DFT results

| Formula | Space group | System | Functional | Remark | Result |
|---|---|---|---|---|---|
| ordered WSe₀.₅Te₁.₅ | P-6m2 | vanadium-for-W substitution (site 1 of 3), 1 in every 12 substituted | rVV10 | doubtful | net spin moment of the cell 0.128 μB; largest spin moment on one atom 0.081 μB |
| ordered Mg₀.₃₇₅Zn₀.₆₂₅S | P3m1 | As_S center (site 5 of 8), 1 in every 24 substituted | DFT (LDA) | - | net spin moment of the cell 1 μB; largest spin moment on one atom 0.576 μB |
| CuRhF6 | R-3 | neutral H interstitial, 32-atom cell | r2SCAN-L | - | net spin moment of the cell 7 μB; largest spin moment on one atom 0.878 μB |
| BaMgAsF | P4/nmm | Ge_As center, 1 in every 8 substituted | HLE17 | doubtful | net spin moment of the cell 0.333 μB; largest spin moment on one atom 0.097 μB |
| BaCaMnTe₃ | Cmcm | neutral Ca_Ba center, cell size N_atoms = 36 | AK13 | not the ground state | net spin moment of the cell 30 μB; largest spin moment on one atom 4.440 μB |
| Sc4Co3Zn | P4/mmm | Cu substituting for Zn, 1 in 4 | DFT-r2SCAN | doubtful | net spin moment of the cell 3.123 μB |
| spinel CdIn₂O₄ | Fd-3m | Cu_In center, 1 in every 8 substituted | PBEsol+U | - | net spin moment of the cell 2 μB; largest spin moment on one atom 0.903 μB |
| MgCN₂ | R-3m | Ga_Mg center, doped with 6.25% gallium | DFT-PBEsol | - | net spin moment of the cell 1 μB; largest spin moment on one atom 0.241 μB |
| MgCdSTe | I2₁2₁2₁ | neutral Va_Mg center, cell size N_atoms = 32 | DFT-PBEsol | doubtful | net spin moment of the cell 0.415 μB; largest spin moment on one atom 0.098 μB |
| Mg2Y3CrS8 | R-3m | Br substituting for S (next to 1 Mg and 3 Y), 1 in 16 | DFT-r2SCAN | - | net spin moment of the cell 7 μB; largest spin moment on one atom 3.397 μB |
| MgLa₃AlS₇ | P6₃ | As_S center (site 3 of 3), 1 in every 14 substituted | r2SCAN+D3(BJ) | - | net spin moment of the cell 1 μB; largest spin moment on one atom 0.384 μB |
| In₇GaP₄As₄ | Pmm2 | neutral Pᵢ center, cell size N_atoms = 32 | MVS | - | net spin moment of the cell 1 μB; largest spin moment on one atom 0.168 μB |
| NaAlAsO4F | C2/c | neutral F vacancy, 32-atom cell | DFT-PBEsol | doubtful | net spin moment of the cell 0.332 μB; largest spin moment on one atom 0.019 μB |
| La₂W₂O₉ | P-1 | Ag_W center (5-fold site), 1 in every 4 substituted | vdW-DF2 | - | net spin moment of the cell 1 μB; largest spin moment on one atom 0.663 μB |
| Ga₈Te₃Se₄S | P1 | Bi_Se center (site 3 of 4), 1 in every 8 substituted | M06-SX | doubtful | net spin moment of the cell 0.500 μB; largest spin moment on one atom 0.147 μB |
| ordered Mg₀.₂₅Cd₀.₇₅Po | I-42m | In_Mg center, 1 in every 4 substituted | r2SCANh | doubtful | net spin moment of the cell 1 μB |
| BiAt | C2/m | Te_Bi center (5-fold site), 1 in every 12 substituted | r2SCANh | - | net spin moment of the cell 1 μB; largest spin moment on one atom 0.381 μB |
| MgFeCo3O8 | R-3m | neutral O vacancy (3-fold site), 26-atom cell | HSE12s | - | net spin moment of the cell 4 μB; largest spin moment on one atom 4.169 μB |
| delafossite ScCuO₂ | R-3m | Ta_Sc center, 1 in every 7 substituted | vdW-DF-C09 | doubtful | net spin moment of the cell 0.446 μB; largest spin moment on one atom 0.344 μB |
| Th₂S₂SeH₂ | - | Bi_Se center in a sheet, 1 in every 4 substituted | rMS-RPBEl | - | net spin moment of the cell 1 μB; largest spin moment on one atom 0.283 μB |
| zinc-blende CdS | F-43m | Cr substituting for Cd, 1 in 16 | DFT-PBEsol | - | net spin moment of the cell 3.926 μB; largest spin moment on one atom 3.228 μB |
| LiLa₂FeO₆ | R-3 | Si_Fe center, 1 in every 4 substituted | DFT-r2SCAN | not the ground state | net spin moment of the cell 10 μB; largest spin moment on one atom 2.438 μB |
| B-Nb₂O₅ | C2/c | Lu_Nb center, 1 in every 8 substituted | DFT-r2SCAN | - | net spin moment of the cell 2 μB; largest spin moment on one atom 0.725 μB |
| Ca₂MgPAs | Cmc2₁ | neutral Va_As center, cell size N_atoms = 30 | DFT-PBEsol | doubtful | net spin moment of the cell 0.489 μB; largest spin moment on one atom 0.029 μB |